First-principles data

crystal & symmetry & system & method & surface formation energy [J m-2] \\
\hline
Hg & R-3m & (10-14) surface plane & r2SCAN & 0.32 \\